First-principles data

Task: estimate the HSE06 on r²SCAN+rVV10 geometries result for a freestanding (112)-oriented tetragonal Hf0.5Zr0.5O2 (P42/nmc) thin film with a thickness of 8 cation layers (indices for lattice parameters 3.6, 3.6 and 5.2 Å, cation planes alternately Hf and Zr, ε_biaxial = +3%, pristine surfaces) (remark: not checked against measurements; it may have no barrier to the lower form; only metastable; the k-mesh can miss a band edge).
Answer: electron affinity from the bulk CBM, averaged over both surfaces 1.99 eV

Q: What does r²SCAN+rVV10 give for a free-standing (010) film of 6 cation layers cut from polar orthorhombic (Pca21) HfO2 (polar axis c, 1×2 cell, bare) (remark: not checked against measurements; the k-mesh can miss a band edge)?
A: The electron affinity from the bulk CBM, averaged over both surfaces is 2.85 eV.

Q: What does one-shot HSE06 on r²SCAN+rVV10 orbitals and geometries give for an M-phase (P21/c) ZrO2 (011) film with 12 layers of metal ions and vacuum on both sides (uncovered surfaces) (remark: not checked against measurements; the k-mesh can miss a band edge)?
A: The electron affinity from the bulk CBM, averaged over both surfaces is 1.70 eV.